Simulation summary

Formula  Space group  Case  Functional  Remark  Result
CaMgO4  P21/c  (001) surface plane, film thickness 10.3 Å  DFT (r2SCAN)  -  valence band maximum below the vacuum level 4.80 eV
calcium acetylide  Cmcm  (001) surface plane, film thickness 4.8 Å  DFT (PBE)  -  WF 2.43 eV
CuPt-ordered GaP0.5As0.5  -  (11-20) surface plane, film thickness 5.9 Å  DFT-LDA  -  CBM depth below vacuum 5.17 eV
GaAl2Sb3  -  thin (11-20)-oriented layer, roughly 9 Å in thickness, corresponding to a {110} face of the cubic parent  PBE+D3(BJ)  -  valence band maximum below the vacuum level 4.60 eV
1T-platinum ditelluride  -  iodine atom occupying a tellurium lattice site, on 1 of 18 sublattice sites  DFT-LDA  -  average DOS within approximately ±0.4 eV of the Fermi level 0.401 states/eV per atom
Hf2Pd  I4/mmm  (100) surface, 9.8 Å film  BLYP  -  WF 2.81 eV
molybdenum mononitride  P63/mmc  carbon atom occupying a nitrogen lattice site, on 1 of 16 sublattice sites  DFT (r2SCAN)  -  ΔE_sub 0.37 eV
niobium subcarbide  P-3m1  (10-10) surface plane, film thickness 10.9 Å  DFT (PBEsol)  doubtful: it includes the strain energy of another functional's geometry  specific surface energy 3.29 J/m2
TiTaCN  R3m  neutral titanium vacancy defect, 28 atoms/cell  r2SCAN+SOC  -  average DOS within approximately ±0.4 eV of the Fermi level 0.247 states/eV per atom
Hf2ZrNbN4  Cmmm  neutral niobium vacancy defect, 32 atoms/cell  DFT (r2SCAN)  -  average outward breathing displacement of the defect's nearest neighbours 0.056 Å; maximum host-atom displacement Δr_max 0.096 Å
copper indium oxide  R3m  (11-20) surface plane, film thickness 3.4 Å  DFT (r2SCAN)  doubtful: it includes the strain energy of another functional's geometry  specific surface energy 0.72 J/m2
GeSiN2O  P21  (100) surface plane, film thickness 4.8 Å  HSEsol  -  CBM depth below vacuum 3.67 eV
ordered Hg0.5Zn0.5Se0.5Te0.5  P3m1  -  DFT (PBEsol)  without LO-TO splitting  highest optical phonon frequency at Γ 206 1/cm
PbHfNP  R3m  sheet, 1 layer  DFT (PBEsol)  -  average DOS within approximately ±0.2 eV of the Fermi level 0.356 states/eV per atom
TaTi3Si4  Pmmm  neutral Ti vacancy (site 1 of 3), 32-atom cell  DFT (PBEsol)  -  average DOS within approximately ±0.4 eV of the Fermi level 0.606 states/eV per atom
ordered In0.25Ga0.25Al0.5N  P-42m  neutral gallium vacancy defect, 32 atoms/cell  DFT (PBE)  -  net spin magnetisation per cell 3 Bohr magnetons; max. atomic spin moment ms 0.405 Bohr magnetons